Compound & Space group & Case & Functional & Calculated widest gap near the Fermi level [eV] & Calculated gap between filled and empty levels [eV] \\
\hline
As$_{2}$Cu$_{3}$K$_{3}$ & R$\bar{3}$m & point defect V$_\text{K}^{0}$ (14-fold site), 32 atoms per supercell & MS2 & 1.339 & 0.000 \\